When Ba1 Ga4 O8 Sr1 (F-43m, #216) is calculated with hybrid DFT (HSE06) (remark: doubtful: it includes the strain energy of another functional's geometry), the energy relative to the composition-weighted average of SrGa₂O₄ and BaGa₂O₄ in their Fd-3m forms is 5.969 meV per atom.